HoFeAl (Amm2) by DFT-r2SCAN (remark: 4f moments left out) -> net spin moment 0.24 μB/atom; vs expt.: HoFeAl (MgZn2 type, P63/mmc): saturation moment per atom = 2.7 μB
Ta₁₅Zn₃₂BiO₇₂ (P3) by DFT-r2SCAN -> net spin moment 0.00 μB/atom
Cu₃Si(10-10) surface (P6₃/mmc) by DFT-r2SCAN -> vacuum work function 4.56 eV
Pb₂BaO₂Te (P2₁/m) by r2SCAN+rVV10 -> formation energy per atom -1.62 eV per atom
InNi₂La(001) surface (Pmma) by DFT-r2SCAN (remark: on (001), with the saddle 0.12 eV below the gas) -> Ea(H₂O(g) dissociative adsorption, r2SCAN) 0.00 eV
FeYSi₂ (P2₁/m) by DFT-r2SCAN -> mass per unit volume 5.12 g/cc, E_hull (compound itself excluded from the hull) -14 meV/atom, cohesive energy 5.16 eV per atom, total density of states (TDOS) at EF 0.35 per eV per atom
4H-SiC (P6₃mc), Cu_Si center by r2SCAN, against HSE06's band edges -> donor level below the CBM 2.91 eV, EA − EV 1.53 eV, energy separation between the deepest defect level and the nearest band edge 1.53 eV
SnCs₂P₂ (Ibam) by DFT-HSE06 -> mean atomic volume 37.7 Å^3/atom
CuMn2O4 (Imma) by DFT-r2SCAN -> rigidity modulus 60 GPa, elastic modulus 160 GPa
Ga₂GeO₅ (Pnnm) by DFT-HSE06 -> computed VBM–CBM gap 4.48 eV
Ag3Hg2In3Te8 (P-4) by G₀W₀@r2SCAN (with r2SCAN's spin-orbit coupling added) -> computed minimum direct band gap (G0W0+SOC) 0.39 eV, computed direct QP gap minus fundamental QP gap (G_0W_0, SOC included) 0.00 eV
AlBiSe₃ (Ama2) by r2SCAN+rVV10 -> net spin moment 0.00 μB/atom
AgHg2BSe4 (I-4) by DFT-r2SCAN -> mass per unit volume 7.19 g/cc, E_hull (compound itself excluded from the hull) 44 meV/atom, cohesive energy 2.68 eV per atom
beta-GaS (P63/mmc), interstitial Zn by the study of a defect in DD-RSH-CAM (with r2SCAN+rVV10's lattice and size correction) -> EC − ED (DD-RSH-CAM) 0.67 eV, defect acceptor ionization energy EA − EV from DD-RSH-CAM 2.31 eV, deepest defect level from the nearest band edge (DD-RSH-CAM) 1.23 eV
AlSb₂Se₂Cl₄(101) surface (P-1), slab: large by r2SCAN+rVV10 -> ΔE_ads(CO) with the XC functional of this run -0.23 eV
BiIn₂As (I-42d) by RPBE (remark: relaxed again to a volume 10% larger than its try's) -> RPBE adsorption energy of H 0.37 eV